{"compound": "MoTe2", "space_group": "P21/m", "method": "rev-vdW-DF2", "shortest interatomic distance involving Mo [angstrom]": 2.713}